Simulation summary

With optB88-vdW//rev-vdW-DF2, we obtain for the reaction Ru(C6H6)(chd)(g) + 24 N2O(g) → Ru(s) + 12 CO2(g) + 7 H2(g) + 24 N2(g) (chd: 1,3-cyclohexadiene) (remark: this method missed its lab check, putting depositions too far uphill) a ΔEel for the reaction of -57.20 eV, a Gibbs free energy change at 200 °C for gaseous reactants and products each at 1 bar of -71.63 eV, a Gibbs free energy change at 300 °C for gaseous reactants and products each at 1 bar of -74.17 eV and a Gibbs free energy change at 400 °C for gaseous reactants and products each at 1 bar of -76.76 eV.

With RPBE//rev-vdW-DF2, we obtain for the reaction 1/2 [RhCl(PF3)2]2(g) + 3/2 SiH2Cl2(g) → RhSi(s) + 2 PF3(g) + 1/2 SiCl2(g) + 3 HCl(g) (remark: this method missed its lab check, putting depositions too far uphill) a ΔEel for the reaction of 1.42 eV, a Gibbs free energy change at 200 °C for gaseous reactants and products each at 1 bar of -1.21 eV, a Gibbs free energy change at 300 °C for gaseous reactants and products each at 1 bar of -1.70 eV and a Gibbs free energy change at 400 °C for gaseous reactants and products each at 1 bar of -2.20 eV.

Calculations on the reaction Ir(MeCp)(chd)(g) → Ir(s) + 33/4 C(s) + 15/4 CH4(g) (chd: 1,3-cyclohexadiene) with r2SCAN+rVV10//rev-vdW-DF2 (remark: this method missed its lab check, putting depositions too far uphill) yield a ΔEel for the reaction of -5.63 eV, a Gibbs free energy change at 200 °C for gaseous reactants and products each at 1 bar of -7.41 eV, a Gibbs free energy change at 300 °C for gaseous reactants and products each at 1 bar of -7.73 eV and a Gibbs free energy change at 400 °C for gaseous reactants and products each at 1 bar of -8.05 eV.

With rev-vdW-DF2, we obtain for the reaction SiH2Cl2(g) → 1/2 Si(s) + 1/2 SiCl4(g) + H2(g) (remark: not checked against measurements) a ΔEel for the reaction of -0.11 eV, a Gibbs free energy change at 200 °C for gaseous reactants and products each at 1 bar of -0.29 eV, a Gibbs free energy change at 300 °C for gaseous reactants and products each at 1 bar of -0.31 eV and a Gibbs free energy change at 400 °C for gaseous reactants and products each at 1 bar of -0.35 eV.